First-principles data

| Compound | Space group | System | Method | Result |
|---|---|---|---|---|
| hexagonal B3 Co1 Pd6 | P63mc, #186 | double counting: fixed, bands: pbesol, kelvin: 600 | PBEsol+DMFT at 600 K with a fixed double counting | magnetic-ion PDOS normalized to the total DOS at the poorer DMFT gap edge (0 when the gap is absent or determined by a wide band) 0.00 % |
| tetragonal O7 Re2 Tc1 | I-4m2, #119 | (001) face | r2SCAN meta-GGA | surface energy per unit area 0.95 J m⁻² |